Task: estimate the r²SCAN result for the titanium tantalum niobium nitride TiTa2Nb3N6 (space group P3m1, trigonal).
Answer: density of states within about 0.4 eV of the Fermi level 0.285 states/eV per atom

Task: estimate the HSE06 result for In2B5N6P (space group R3m, rhombohedral) (on the lattice of Ga2B5N6P).
Answer: density of states within about 0.4 eV of the Fermi level 0.093 states/eV per atom

Task: estimate the rMGGAC result for V4Si3Ge (space group R3, rhombohedral) (remark: doubtful: the run may have ended in a false, metastable or unconverged electronic or spin state).
Answer: density of states within about 0.4 eV of the Fermi level 0.529 states/eV per atom

Q: What does optPBE-vdW give for MgMnNi4Au2N2 (space group I4/mmm, tetragonal) (remark: not the ground state)?
A: The density of states within about 0.4 eV of the Fermi level is 0.634 states/eV per atom, the spin polarisation near the Fermi level is -9.44 %, the shear modulus (Hill average) is 60.91 GPa, the Young's modulus (Hill average) is 162.7 GPa, the highest zone-centre vibration of the computed cell is 592.6 cm⁻¹ and the largest spin moment on one atom is 3.185 μB.

Q: What does r²SCAN give for the lanthanum nickel phosphide LaNi2P2 (space group I4/mmm, tetragonal) (remark: doubtful: it relaxed to a cell whose proportions differ from the given one's by over 8%)?
A: The density of states within about 0.4 eV of the Fermi level is 0.657 states/eV per atom.

Q: What does HSE06 give for intermetallic Hf2ZrGa3Al6 (space group Fmmm, orthorhombic) (at 6 GPa)?
A: The density of states within about 0.4 eV of the Fermi level is 0.239 states/eV per atom.

Task: estimate the HSE06 result for intermetallic SrCaPtAg (space group C2, monoclinic).
Answer: density of states within about 0.4 eV of the Fermi level 0.356 states/eV per atom

Q: What does PBEsol+SOC give for intermetallic LaAgPt2Al2 (space group Cccm, orthorhombic) (remark: doubtful)?
A: The density of states within about 0.4 eV of the Fermi level is 0.559 states/eV per atom.

Q: What does MS2 give for intermetallic AgPt (space group P4/mmm, tetragonal) (1 + 1 superlattice)?
A: The density of states within about 0.4 eV of the Fermi level is 0.830 states/eV per atom, the Drude plasma energy (mean over directions) is 6.951 eV, the Drude plasma energy (in the basal plane) is 7.684 eV, the Drude plasma energy (along c) is 5.183 eV, the resistivity times mean free path, ρλ (mean over directions) is 8.293 10⁻¹⁶ Ω m² and the resistivity times mean free path, ρλ (in the basal plane) is 6.755 10⁻¹⁶ Ω m².

Task: estimate the LDA result for Sc2MnRu3Si4 (space group C222).
Answer: density of states within about 0.4 eV of the Fermi level 0.675 states/eV per atom, spin polarisation near the Fermi level -14.05 % and largest spin moment on one atom 2.116 μB

Q: What does vdW-DF2 give for intermetallic Co2Ni (space group P-3m1, trigonal)?
A: The density of states within about 0.4 eV of the Fermi level is 1.278 states/eV per atom, the spin polarisation near the Fermi level is -67.18 % and the largest spin moment on one atom is 1.663 μB.

Task: estimate the HISS+SOC result for the hafnium niobium sulfide Hf3NbS8 (space group P-3m1, trigonal).
Answer: density of states within about 0.4 eV of the Fermi level 0.295 states/eV per atom